Task: estimate the HSE12s+SOC result for vulcanite CuTe (Pmmn) (remark: doubtful).
Answer: density of states within about 0.2 eV of the Fermi level 0.271 states/eV per atom

Q: What does PBEsol give for hexagonal WAs2 (P6_422)?
A: The density of states within about 0.2 eV of the Fermi level is 0.477 states/eV per atom.

Q: What does r2SCAN give for triclinic ZnAl5 (P-1) (remark: doubtful: the cells may differ in a second way, such as a distortion that only some of them made, so their differences needn't come from the stated change)?
A: The density of states within about 0.2 eV of the Fermi level is 0.339 states/eV per atom.

Q: What does rSCAN give for tetragonal NbRuNiAl (I-4m2)?
A: The density of states within about 0.2 eV of the Fermi level is 0.616 states/eV per atom and the mean Fermi velocity is 2.429 10⁵ m/s.

Task: estimate the rVV10 result for trigonal ordered PtSe1.5Te0.5 (P3m1) (at 2 GPa).
Answer: density of states within about 0.2 eV of the Fermi level 0.324 states/eV per atom

Task: estimate the HSE06 result for Ba3Sr (Fm-3m).
Answer: density of states within about 0.2 eV of the Fermi level 1.355 states/eV per atom and mean Fermi velocity 2.718 10⁵ m/s

Task: estimate the r2SCAN+SOC result for tetragonal LaAg2Si2 (I4/mmm).
Answer: density of states within about 0.2 eV of the Fermi level 0.247 states/eV per atom

Q: What does PBEsol give for LaRuNAs (P4/nmm)?
A: The density of states within about 0.2 eV of the Fermi level is 0.447 states/eV per atom, the shear modulus (Hill average) is 75.67 GPa, the Young's modulus (Hill average) is 195.2 GPa, the elastic constant C11 is 225.6 GPa, the elastic constant C12 is 98.91 GPa and the elastic constant C13 is 114.1 GPa.

Task: estimate the SCAN result for tetragonal HfPdAl2 (P4/mmm).
Answer: density of states within about 0.2 eV of the Fermi level 0.396 states/eV per atom and mean Fermi velocity 6.427 10⁵ m/s

Task: estimate the HSE06 result for trigonal BaLaAu2Sn2 (P-3m1) (+1.5% uniaxial strain along [0001], other dimensions held).
Answer: density of states within about 0.2 eV of the Fermi level 0.546 states/eV per atom

Q: What does WC give for MnFe2Ga (Fm-3m) (on the lattice of MnFe2Si)?
A: The density of states within about 0.2 eV of the Fermi level is 0.365 states/eV per atom, the mean Fermi velocity is 1.666 10⁵ m/s, the spin polarisation near the Fermi level is 70.40 % and the largest spin moment on one atom is 2.102 μB.

Q: What does HSE06 give for trigonal SnGe2 (P-3m1)?
A: The density of states within about 0.2 eV of the Fermi level is 0.029 states/eV per atom.

Q: What does HSE06 give for tetragonal ThSiSe (I4/mmm)?
A: The density of states within about 0.2 eV of the Fermi level is 0.075 states/eV per atom.

Q: What does rVV10 give for MoSbBi (I4/mmm)?
A: The density of states within about 0.2 eV of the Fermi level is 0.571 states/eV per atom.

Task: estimate the r2SCAN result for HfW (P21/m) (on the lattice of TiW).
Answer: density of states within about 0.2 eV of the Fermi level 0.829 states/eV per atom, mean Fermi velocity 4.685 10⁵ m/s, Drude plasma energy (mean over directions) 6.412 eV and resistivity times mean free path, ρλ (mean over directions) 7.127 10⁻¹⁶ Ω m²

Task: estimate the r2SCAN result for ZrTaRu2 (P4/mmm).
Answer: density of states within about 0.2 eV of the Fermi level 0.775 states/eV per atom, mean Fermi velocity 3.976 10⁵ m/s, Drude plasma energy (mean over directions) 5.380 eV, Drude plasma energy (in the basal plane) 4.874 eV, Drude plasma energy (along c) 6.271 eV and resistivity times mean free path, ρλ (mean over directions) 9.604 10⁻¹⁶ Ω m²

Q: What does HSE06 give for tetragonal ordered NbW0.5Mo0.5 (P4/mmm)?
A: The density of states within about 0.2 eV of the Fermi level is 0.584 states/eV per atom and the mean Fermi velocity is 7.160 10⁵ m/s.

Q: What does BEEF-vdW give for tetragonal NbPd6Ga (P4/mmm)?
A: The density of states within about 0.2 eV of the Fermi level is 0.311 states/eV per atom.

Q: What does HSE06 give for SnTe3 (P4/mmm) (remark: doubtful)?
A: The density of states within about 0.2 eV of the Fermi level is 0.373 states/eV per atom and the mean Fermi velocity is 10.40 10⁵ m/s.

Q: What does HISS give for cubic Pd2AgZn (Fm-3m) (at 4 GPa)?
A: The density of states within about 0.2 eV of the Fermi level is 0.119 states/eV per atom.

Q: What does r2SCAN+SOC give for rock-salt ZnTe (Fm-3m)?
A: The density of states within about 0.2 eV of the Fermi level is 0.498 states/eV per atom.

Task: estimate the r2SCAN+SOC result for tetragonal CuAu2AsTe4 (I-42m).
Answer: density of states within about 0.2 eV of the Fermi level 0.413 states/eV per atom

Q: What does r2SCAN give for hexagonal ZrAgAl (P-6m2)?
A: The density of states within about 0.2 eV of the Fermi level is 0.580 states/eV per atom and the mean Fermi velocity is 4.068 10⁵ m/s.

Task: estimate the revTPSS result for tetragonal TiNbWAl (P4mm) (at 2.5 GPa).
Answer: density of states within about 0.2 eV of the Fermi level 0.560 states/eV per atom and mean Fermi velocity 2.823 10⁵ m/s